According to r²SCAN, tetragonal Y₂Pd₄Ga₃Sn (#115) has a gallium 4p occupation number per atom of 2.3, a centre of gravity of the occupied Ga 4p states with respect to the Fermi energy of -2.99 eV, a tin 5s occupation number per atom of 1.2, a centre of gravity of the occupied Sn 5s states with respect to the Fermi energy of -7.99 eV, a tin 5p occupation number per atom of 2.7 and a centre of gravity of the occupied Sn 5p states with respect to the Fermi energy of -3.49 eV.
At the r²SCAN level, monoclinic Ti₂Ni₄Ga₃ (#12) shows a titanium 3d occupation number per atom of 2.9, a centre of gravity of the occupied Ti 3d states with respect to the Fermi energy of -2.37 eV, a nickel 3d occupation number per atom of 8.9, a centre of gravity of the occupied Ni 3d states with respect to the Fermi energy of -2.30 eV, a gallium 4s occupation number per atom of 1.2 and a centre of gravity of the occupied Ga 4s states with respect to the Fermi energy of -7.62 eV.